Computed values

formula  symmetry  system  method  exothermicity of the reaction with solid Li [eV per Li atom]  first-step mass gain due to Li uptake [%]
tetragonal Al₂BeS₄  I-42m  species: Li  r²SCAN  1.70  5.4